Calculated properties

Ba2 O5 W1 (Pnma, no. 62), temperature: 300 by Boltzmann equation in PET-MAD, on a structure that the potential relaxed and DFT didn't → mean lattice thermal conductivity at 300 K by the Boltzmann equation in a learned potential 1.70 W/(m K), lattice thermal conductivity in its best direction at 300 K by the Boltzmann equation in a learned potential 2.36 W/(m K), lattice thermal conductivity in its worst direction at 300 K by the Boltzmann equation in a learned potential 1.25 W/(m K), ratio of the best direction's lattice thermal conductivity to the worst's at 300 K by the Boltzmann equation in a learned potential 1.89, mean lattice thermal conductivity with one isotope of each element at 300 K by the Boltzmann equation in a learned potential 1.70 W/(m K), share of the lattice thermal conductivity that is tunnelling between modes at 300 K by the Boltzmann equation in a learned potential 25.24 %
Mg1 O3 V1 (Cmcm, no. 63), temperature: 300 by Boltzmann equation in PET-OMat, on a structure that the potential relaxed and DFT didn't → mean lattice thermal conductivity at 300 K by the Boltzmann equation in a learned potential 10.82 W/(m K), lattice thermal conductivity in its best direction at 300 K by the Boltzmann equation in a learned potential 10.99 W/(m K), lattice thermal conductivity in its worst direction at 300 K by the Boltzmann equation in a learned potential 10.65 W/(m K), ratio of the best direction's lattice thermal conductivity to the worst's at 300 K by the Boltzmann equation in a learned potential 1.03, mean lattice thermal conductivity with one isotope of each element at 300 K by the Boltzmann equation in a learned potential 10.89 W/(m K), mean width of the phonons, as a share of their frequency, at 300 K by the Boltzmann equation in a learned potential 1.86 %
In2 Mn1 O4 (Fd-3m, no. 227), temperature: 300, grain: 50 by Boltzmann equation in PET-OMat, on a structure that the potential relaxed and DFT didn't → mean lattice thermal conductivity at 300 K by the Boltzmann equation in a learned potential 16.22 W/(m K), lattice thermal conductivity in its best direction at 300 K by the Boltzmann equation in a learned potential 16.22 W/(m K), lattice thermal conductivity in its worst direction at 300 K by the Boltzmann equation in a learned potential 16.22 W/(m K), ratio of the best direction's lattice thermal conductivity to the worst's at 300 K by the Boltzmann equation in a learned potential 1.00, mean lattice thermal conductivity with one isotope of each element at 300 K by the Boltzmann equation in a learned potential 16.23 W/(m K), mean width of the phonons, as a share of their frequency, at 300 K by the Boltzmann equation in a learned potential 1.63 %
Ca2 O4 Pt1 (Pbam, no. 55), temperature: 300 by Boltzmann equation in PET-MAD, on a structure that the potential relaxed and DFT didn't → mean lattice thermal conductivity at 300 K by the Boltzmann equation in a learned potential 15.99 W/(m K), lattice thermal conductivity in its best direction at 300 K by the Boltzmann equation in a learned potential 28.65 W/(m K), lattice thermal conductivity in its worst direction at 300 K by the Boltzmann equation in a learned potential 7.81 W/(m K), ratio of the best direction's lattice thermal conductivity to the worst's at 300 K by the Boltzmann equation in a learned potential 3.67, mean lattice thermal conductivity with one isotope of each element at 300 K by the Boltzmann equation in a learned potential 16.16 W/(m K), mean width of the phonons, as a share of their frequency, at 300 K by the Boltzmann equation in a learned potential 1.21 %
As1 Be1 P1 Si1 (Pmm2, no. 25), temperature: 300 by Boltzmann equation in PET-MAD, on a structure that the potential relaxed and DFT didn't → mean lattice thermal conductivity at 300 K by the Boltzmann equation in a learned potential 120.36 W/(m K), lattice thermal conductivity in its best direction at 300 K by the Boltzmann equation in a learned potential 144.91 W/(m K), lattice thermal conductivity in its worst direction at 300 K by the Boltzmann equation in a learned potential 85.34 W/(m K), ratio of the best direction's lattice thermal conductivity to the worst's at 300 K by the Boltzmann equation in a learned potential 1.70, mean lattice thermal conductivity with one isotope of each element at 300 K by the Boltzmann equation in a learned potential 121.60 W/(m K), mean width of the phonons, as a share of their frequency, at 300 K by the Boltzmann equation in a learned potential 0.30 %
Br2 F1 Sc1 (Immm, no. 71), temperature: 300 by Boltzmann equation in PET-MAD, on a structure that the potential relaxed and DFT didn't → mean lattice thermal conductivity at 300 K by the Boltzmann equation in a learned potential 6.08 W/(m K), lattice thermal conductivity in its best direction at 300 K by the Boltzmann equation in a learned potential 9.65 W/(m K), lattice thermal conductivity in its worst direction at 300 K by the Boltzmann equation in a learned potential 0.29 W/(m K), ratio of the best direction's lattice thermal conductivity to the worst's at 300 K by the Boltzmann equation in a learned potential 33.48, mean lattice thermal conductivity with one isotope of each element at 300 K by the Boltzmann equation in a learned potential 6.10 W/(m K), mean width of the phonons, as a share of their frequency, at 300 K by the Boltzmann equation in a learned potential 3.20 %
Cu6 In4 Lu1 O12 Sc1 (P-31m, no. 162), temperature: 300, grain: 50 by Boltzmann equation in PET-MAD, on a structure that the potential relaxed and DFT didn't → mean lattice thermal conductivity at 300 K by the Boltzmann equation in a learned potential 10.31 W/(m K), lattice thermal conductivity in its best direction at 300 K by the Boltzmann equation in a learned potential 10.36 W/(m K), lattice thermal conductivity in its worst direction at 300 K by the Boltzmann equation in a learned potential 10.19 W/(m K), ratio of the best direction's lattice thermal conductivity to the worst's at 300 K by the Boltzmann equation in a learned potential 1.02, mean lattice thermal conductivity with one isotope of each element at 300 K by the Boltzmann equation in a learned potential 10.46 W/(m K), mean width of the phonons, as a share of their frequency, at 300 K by the Boltzmann equation in a learned potential 1.42 %
Al1 Ge1 P1 (P3m1, no. 156), temperature: 300 by Boltzmann equation in PET-MAD, on a structure that the potential relaxed and DFT didn't → mean lattice thermal conductivity at 300 K by the Boltzmann equation in a learned potential 40.62 W/(m K), lattice thermal conductivity in its best direction at 300 K by the Boltzmann equation in a learned potential 48.25 W/(m K), lattice thermal conductivity in its worst direction at 300 K by the Boltzmann equation in a learned potential 25.38 W/(m K), ratio of the best direction's lattice thermal conductivity to the worst's at 300 K by the Boltzmann equation in a learned potential 1.90, mean lattice thermal conductivity with one isotope of each element at 300 K by the Boltzmann equation in a learned potential 43.57 W/(m K), mean width of the phonons, as a share of their frequency, at 300 K by the Boltzmann equation in a learned potential 0.38 %
Cd1 S3 Sb1 Tl1 (Pmn2_1, no. 31), temperature: 300 by Boltzmann equation in PET-MAD, on a structure that the potential relaxed and DFT didn't → mean lattice thermal conductivity at 300 K by the Boltzmann equation in a learned potential 0.44 W/(m K), lattice thermal conductivity in its best direction at 300 K by the Boltzmann equation in a learned potential 0.55 W/(m K), lattice thermal conductivity in its worst direction at 300 K by the Boltzmann equation in a learned potential 0.32 W/(m K), ratio of the best direction's lattice thermal conductivity to the worst's at 300 K by the Boltzmann equation in a learned potential 1.69, mean lattice thermal conductivity with one isotope of each element at 300 K by the Boltzmann equation in a learned potential 0.44 W/(m K), mean width of the phonons, as a share of their frequency, at 300 K by the Boltzmann equation in a learned potential 5.22 %
N8 Si2 Sr3 Ta2 (Pca2_1, no. 29), temperature: 300 by Boltzmann equation in PET-MAD, on a structure that the potential relaxed and DFT didn't → mean lattice thermal conductivity at 300 K by the Boltzmann equation in a learned potential 1.31 W/(m K), lattice thermal conductivity in its best direction at 300 K by the Boltzmann equation in a learned potential 1.65 W/(m K), lattice thermal conductivity in its worst direction at 300 K by the Boltzmann equation in a learned potential 1.13 W/(m K), ratio of the best direction's lattice thermal conductivity to the worst's at 300 K by the Boltzmann equation in a learned potential 1.46, mean lattice thermal conductivity with one isotope of each element at 300 K by the Boltzmann equation in a learned potential 1.31 W/(m K), mean width of the phonons, as a share of their frequency, at 300 K by the Boltzmann equation in a learned potential 2.61 %
Al2 As3 Ga1 (Imm2, no. 44), temperature: 300 by Boltzmann equation in PET-MAD, on a structure that the potential relaxed and DFT didn't → mean lattice thermal conductivity at 300 K by the Boltzmann equation in a learned potential 41.46 W/(m K), lattice thermal conductivity in its best direction at 300 K by the Boltzmann equation in a learned potential 44.41 W/(m K), lattice thermal conductivity in its worst direction at 300 K by the Boltzmann equation in a learned potential 39.39 W/(m K), ratio of the best direction's lattice thermal conductivity to the worst's at 300 K by the Boltzmann equation in a learned potential 1.13, mean lattice thermal conductivity with one isotope of each element at 300 K by the Boltzmann equation in a learned potential 42.12 W/(m K), mean width of the phonons, as a share of their frequency, at 300 K by the Boltzmann equation in a learned potential 0.38 %
Cd1 Sb2 Sr1 Zn1 (P3m1, no. 156), temperature: 300 by Boltzmann equation in PET-MAD, on a structure that the potential relaxed and DFT didn't → mean lattice thermal conductivity at 300 K by the Boltzmann equation in a learned potential 1.46 W/(m K), lattice thermal conductivity in its best direction at 300 K by the Boltzmann equation in a learned potential 1.75 W/(m K), lattice thermal conductivity in its worst direction at 300 K by the Boltzmann equation in a learned potential 0.88 W/(m K), ratio of the best direction's lattice thermal conductivity to the worst's at 300 K by the Boltzmann equation in a learned potential 1.99, mean lattice thermal conductivity with one isotope of each element at 300 K by the Boltzmann equation in a learned potential 1.47 W/(m K), mean width of the phonons, as a share of their frequency, at 300 K by the Boltzmann equation in a learned potential 4.41 %
Pd2 Pt1 S3 (Cccm, no. 66), temperature: 300 by Boltzmann equation in PET-MAD, on a structure that the potential relaxed and DFT didn't → mean lattice thermal conductivity at 300 K by the Boltzmann equation in a learned potential 26.33 W/(m K), lattice thermal conductivity in its best direction at 300 K by the Boltzmann equation in a learned potential 31.03 W/(m K), lattice thermal conductivity in its worst direction at 300 K by the Boltzmann equation in a learned potential 23.36 W/(m K), ratio of the best direction's lattice thermal conductivity to the worst's at 300 K by the Boltzmann equation in a learned potential 1.33, mean lattice thermal conductivity with one isotope of each element at 300 K by the Boltzmann equation in a learned potential 27.76 W/(m K), mean width of the phonons, as a share of their frequency, at 300 K by the Boltzmann equation in a learned potential 0.39 %
NaAlO2 (sodium aluminum dioxide) (R-3m, no. 166), temperature: 300 by Boltzmann equation in PET-MAD, on a structure that the potential relaxed and DFT didn't → mean lattice thermal conductivity at 300 K by the Boltzmann equation in a learned potential 21.59 W/(m K), lattice thermal conductivity in its best direction at 300 K by the Boltzmann equation in a learned potential 25.89 W/(m K), lattice thermal conductivity in its worst direction at 300 K by the Boltzmann equation in a learned potential 12.99 W/(m K), ratio of the best direction's lattice thermal conductivity to the worst's at 300 K by the Boltzmann equation in a learned potential 1.99, mean lattice thermal conductivity with one isotope of each element at 300 K by the Boltzmann equation in a learned potential 21.61 W/(m K), mean width of the phonons, as a share of their frequency, at 300 K by the Boltzmann equation in a learned potential 1.13 %
Al2 O5 Sn1 (C2/m, no. 12), temperature: 300, grain: 20 by Boltzmann equation in PET-MAD, on a structure that the potential relaxed and DFT didn't → mean lattice thermal conductivity at 300 K by the Boltzmann equation in a learned potential 11.87 W/(m K), lattice thermal conductivity in its best direction at 300 K by the Boltzmann equation in a learned potential 15.65 W/(m K), lattice thermal conductivity in its worst direction at 300 K by the Boltzmann equation in a learned potential 6.87 W/(m K), ratio of the best direction's lattice thermal conductivity to the worst's at 300 K by the Boltzmann equation in a learned potential 2.28, mean lattice thermal conductivity with one isotope of each element at 300 K by the Boltzmann equation in a learned potential 12.14 W/(m K), mean width of the phonons, as a share of their frequency, at 300 K by the Boltzmann equation in a learned potential 2.26 %
GaN (gallium mononitride) (P6_3mc, no. 186), temperature: 300, grain: 20 by Boltzmann equation in PET-MAD, on a structure that the potential relaxed and DFT didn't → mean lattice thermal conductivity at 300 K by the Boltzmann equation in a learned potential 213.70 W/(m K), lattice thermal conductivity in its best direction at 300 K by the Boltzmann equation in a learned potential 213.88 W/(m K), lattice thermal conductivity in its worst direction at 300 K by the Boltzmann equation in a learned potential 213.34 W/(m K), ratio of the best direction's lattice thermal conductivity to the worst's at 300 K by the Boltzmann equation in a learned potential 1.00, mean lattice thermal conductivity with one isotope of each element at 300 K by the Boltzmann equation in a learned potential 289.92 W/(m K), mean width of the phonons, as a share of their frequency, at 300 K by the Boltzmann equation in a learned potential 0.17 %; vs observed: GaN (wurtzite, P63mc): thermal conductivity 2 W/(cm K)